Sc5HfN6 [C2/m], (0 1 0)-oriented surface, film thickness 9.5 Å by PBEsol → γ_surf 2.85 J m⁻²
FePt2 [I4/mmm], (001) surface, 5.7 Å film by LDA (remark: doubtful: it includes the strain energy of another functional's geometry) → γ_surf 2.24 J m⁻²
Sc3C [R-3m], (11-20)-oriented surface, film thickness 8.2 Å by HISS (remark: doubtful: it includes the strain energy of another functional's geometry) → γ_surf 1.64 J m⁻²
AlB2 [P6/mmm], (10-11) surface, 6.1 Å film by optB88-vdW (remark: doubtful: it includes the strain energy of another functional's geometry) → γ_surf 1.83 J m⁻²
CsTlZn2Sb2 [P-3m1], (11-20)-oriented surface, film thickness 4.5 Å by LDA (remark: doubtful: it includes the strain energy of another functional's geometry) → γ_surf 0.44 J m⁻²
SrPdGa2 [R-3m], (11-20)-oriented surface, film thickness 10.8 Å by LDA (remark: doubtful: it includes the strain energy of another functional's geometry) → γ_surf 1.08 J m⁻²
Ag4CuIn [P4/mmm], (1 1 0)-oriented surface, film thickness 8.4 Å by HISS (remark: doubtful: it includes the strain energy of another functional's geometry) → γ_surf 0.84 J m⁻²
Zr4GaPN2 [P-6m2], (11-20) surface, 8.3 Å film by BEEF-vdW (remark: doubtful: it includes the strain energy of another functional's geometry) → γ_surf 1.88 J m⁻²
Fe4Co3 [R-3m], (10-11)-oriented surface, film thickness 10.1 Å by HSE06 (remark: doubtful: it includes the strain energy of another functional's geometry) → γ_surf 2.67 J m⁻²
TiSi2-type TiGe2, (0 1 0)-oriented surface, film thickness 6.4 Å by LDA → γ_surf 1.59 J m⁻²
AgAsO3 [C2/m], (1 1 0)-oriented surface, film thickness 8.2 Å by PBEsol → γ_surf 0.65 J m⁻²
Hf2Pd3In [P-3m1], (10-10)-oriented surface, film thickness 12.0 Å by BEEF-vdW (remark: doubtful: it includes the strain energy of another functional's geometry) → γ_surf 1.52 J m⁻²
Ga2S2Te [Cc], (010) surface, 13.9 Å film by r²SCAN → γ_surf 0.58 J m⁻²
IrCu8 [I4/mmm], (1 0 0)-oriented surface, film thickness 7.6 Å by rMS-RPBEl (remark: doubtful: it includes the strain energy of another functional's geometry) → γ_surf 1.68 J m⁻²
LaPt3Al2 [Cmcm], (1 1 0)-oriented surface, film thickness 6.3 Å by r²SCAN → γ_surf 1.56 J m⁻²
LiBaP [P-6m2], (11-20) surface, 17.5 Å film by LDA (remark: doubtful: it includes the strain energy of another functional's geometry) → γ_surf 0.78 J m⁻²
NbRu5 [Cmmm], (1 0 0)-oriented surface, film thickness 7.6 Å by r2SCAN+rVV10 (remark: doubtful: it includes the strain energy of another functional's geometry) → γ_surf 3.43 J m⁻²
tetragonal CsReO4 [I41/amd], (0 0 1)-oriented surface, film thickness 14.7 Å by LDA → γ_surf 0.23 J m⁻²
Sr2Cu [I4/mcm], (1 0 0)-oriented surface, film thickness 11.4 Å by PBEsol (remark: doubtful: the cells may differ in a second way, such as a distortion that only some of them made, so their differences needn't come from the stated change) → γ_surf 0.38 J m⁻²
Sc4FeRh3 [I4/mmm], (1 0 0)-oriented surface, film thickness 8.9 Å by r²SCAN (remark: doubtful) → γ_surf 1.69 J m⁻²
Ag3Cu [P4/mmm], (1 1 0)-oriented surface, film thickness 8.0 Å by r2SCAN+SOC → γ_surf 1.11 J m⁻²
D022 VAl3 [I4/mmm], (1 0 0)-oriented surface, film thickness 5.6 Å by LDA (remark: doubtful: it includes the strain energy of another functional's geometry) → γ_surf 2.26 J m⁻²
double perovskite Sr2ScSbO6 [P21/c], (0 1 0)-oriented surface, film thickness 8.5 Å by WC (remark: doubtful: it includes the strain energy of another functional's geometry) → γ_surf 1.43 J m⁻²
Cd2HgSe2Te [Imm2], (1 0 0)-oriented surface, film thickness 11.0 Å by MS2 (remark: doubtful: it includes the strain energy of another functional's geometry) → γ_surf 0.24 J m⁻²